Compound & System & Functional & Remark & Total magnetic moment in charge state -2 [μ_B] \\
\hline
monoclinic hafnium oxide & H–N complex ($\mathrm{H_{i}}$–$\mathrm{N_{i}}$) & hybrid DFT (HSE06) & H_i–N_i(-2) can rearrange into a lower defect; the host may rearrange around H_i–N_i(-2); H_i–N_i can rearrange into a lower defect & 0 \\